Simulation summary

amorphous InGaZnO4 generated with a cooling rate of 3 K/ps, O atom (neighbours Zn at 1.92 Å (which has 4 O), In at 2.05 Å (5 O), In at 2.13 Å (6 O); 3.24 Å from the defect) at an O vacancy holding one H (charge 0; as H on metal; the missing O was bonded to 1 In, 1 Ga and 2 Zn; nearest metals Ga at 2.0 Å, In at 2.1 Å, Zn at 2.1 Å, Ga at 2.9 Å and Zn at 3.3 Å)
functional: DFT (r2SCAN)
remark: not checked against measurements; a learned potential made the glass; this form is never the stable one in HSE06
¹⁷O isotropic hfcc: -37.3 MHz
smallest-magnitude principal value of the ¹⁷O hyperfine tensor: -20.9 MHz
intermediate-magnitude ¹⁷O A-tensor principal component: -21.5 MHz
oxygen-17 principal hyperfine parameter A of largest magnitude: -69.4 MHz